DFT results

Calculations on tetragonal Sn4Rh3MgLa2 (P-4m2) with r²SCAN yield a Fermi-level density of states g(E_F) in the presence of SOC of 0.63 per eV per atom.

Calculations on tetragonal MnHfGe (P4/nmm) with r²SCAN yield a Fermi-level density of states g(E_F) in the presence of SOC of 0.56 per eV per atom.

Calculations on Sc4AuGaO (Cmcm) with r²SCAN yield a Fermi-level density of states g(E_F) in the presence of SOC of 0.30 per eV per atom.

Calculations on tetragonal Pt6WMg (P4/mmm) with r²SCAN yield a Fermi-level density of states g(E_F) in the presence of SOC of 0.51 per eV per atom and a cohesive energy with SOC of 5.48 eV per atom.

With r²SCAN, we obtain for tetragonal AlTi5Sb2 (I4/mcm) a Fermi-level density of states g(E_F) in the presence of SOC of 0.69 per eV per atom.

Calculations on Rh5Pt4 (I4/mmm) with r²SCAN yield a Fermi-level density of states g(E_F) in the presence of SOC of 1.52 per eV per atom and a cohesive energy with SOC of 5.23 eV per atom.

With r²SCAN, we obtain for Sc4AuC3 (P63/mmc) a Fermi-level density of states g(E_F) in the presence of SOC of 0.32 per eV per atom.

Calculations on tetragonal AgTaHf (P4/nmm) with r²SCAN yield a Fermi-level density of states g(E_F) in the presence of SOC of 0.81 per eV per atom.

Calculations on Fe3Pt12Zn (P4/mmm) with r²SCAN yield a Fermi-level density of states g(E_F) in the presence of SOC of 0.77 per eV per atom and a cohesive energy with SOC of 5.12 eV per atom.

With r²SCAN, we obtain for CaNiIrGe2 (I-4m2) a Fermi-level density of states g(E_F) in the presence of SOC of 0.43 per eV per atom.

Calculations on tetragonal AuCuYGe2 (I-4m2) with r²SCAN yield a Fermi-level density of states g(E_F) in the presence of SOC of 0.20 per eV per atom.

Calculations on trigonal Ta2AgS4 (P3m1) with r²SCAN+rVV10 yield a Fermi-level density of states g(E_F) in the presence of SOC of 0.35 per eV per atom.